1. Zr5Ni4Al in P4/m, uniaxial strain ε = +0.8% along [110]: DFT (LDA) density of states within about 0.2 eV of the Fermi level 0.708 states/eV per atom